the reaction SiHF* → SiH* + F* on Rh(111) | r2SCAN+rVV10//rev-vdW-DF2 (remark: the same calculation in rev-vdW-DF2 missed its lab check; the slab's lower magnetic state isn't used) | forward barrier E_a,fwd, referenced to the adsorbed reactant 1.14 eV